tetragonal MgMn5O8 in I-4m2, at 300 kelvin
functional: r2SCAN+U
κL along a in a single 100 nm grain: 9.6 W/m-K
lattice thermal conductivity along the b axis within a single 100 nm grain: 9.6 W/m-K
c-axis lattice thermal conductivity of a single 100 nm grain: 4.6 W/m-K

orthorhombic ordered FeTe0.25Se0.75 in Amm2, at 300 kelvin
functional: r2SCAN+rVV10
κL along a in a single 100 nm grain: 4.9 W/m-K
lattice thermal conductivity along the b axis within a single 100 nm grain: 3.8 W/m-K
c-axis lattice thermal conductivity of a single 100 nm grain: 0.75 W/m-K

rhombohedral ordered Cr2Se1.5S1.5 in R3, at 600 kelvin
functional: r²SCAN
κL along a in a single 100 nm grain: 3.5 W/m-K
lattice thermal conductivity along the b axis within a single 100 nm grain: 3.5 W/m-K
c-axis lattice thermal conductivity of a single 100 nm grain: 2.2 W/m-K

tetragonal NiInTeO6 in P42nm, at 300 kelvin
functional: r2SCAN+U
κL along a in a single 100 nm grain: 6.5 W/m-K
lattice thermal conductivity along the b axis within a single 100 nm grain: 6.5 W/m-K
c-axis lattice thermal conductivity of a single 100 nm grain: 5.7 W/m-K